Pd5RhSe12 (space group C2/m) by r²SCAN+rVV10 => formation energy from the elements -0.3 eV/atom
Co7Ir3 (space group Amm2, No. 38) by DFT-r2SCAN => formation energy from the elements 0.1 eV/atom
Fr2PbS3 (space group C2/m, No. 12) by r²SCAN+rVV10 => formation energy from the elements -0.9 eV/atom
YInWO6 (space group P4_2nm, No. 102) by DFT-r2SCAN => formation energy from the elements -2.6 eV/atom
CaLa2Ir9 (space group R-3m, No. 166) by DFT-r2SCAN => formation energy from the elements -0.5 eV/atom
SrMn(SeO3)2 (space group P2_1/c, No. 14) by r²SCAN+U => formation energy from the elements -1.8 eV/atom
La8C3N (space group P6_3mc, No. 186) by DFT-r2SCAN => formation energy from the elements -0.4 eV/atom
CsKZnCl4 (space group P2_1/m, No. 11) by r²SCAN+rVV10 => formation energy from the elements -2.0 eV/atom
Sr4GaSi3 (space group Pmm2, No. 25) by DFT-r2SCAN => formation energy from the elements -0.5 eV/atom
Y3PdSi2 (space group Pnma) by DFT-r2SCAN => formation energy from the elements -0.9 eV/atom
La2NiPtP2 (space group P-6m2, No. 187) by DFT-r2SCAN => formation energy from the elements -1.4 eV/atom
LiTiSi2O6 pyroxene by r²SCAN+U => formation energy from the elements -3.1 eV/atom
Tl2Sr2USe6 (space group C2/m, No. 12) by r²SCAN+rVV10 => formation energy from the elements -1.4 eV/atom
Y2VPt3Si4 (space group P-4m2, No. 115) by DFT-r2SCAN => formation energy from the elements -1.1 eV/atom
Rb2K2V2O7 (space group C2/m, No. 12) by DFT-r2SCAN => formation energy from the elements -2.4 eV/atom
C28H28MnN6O12 (space group P-1, No. 2) by r²SCAN+rVV10 => formation energy from the elements -0.4 eV/atom